First-principles data

Compound & Symmetry & Functional & Enthalpy of formation [eV atom⁻¹] \\
\hline
Pt3AuGa4 & P4/mmm & r2SCAN & -0.37 \\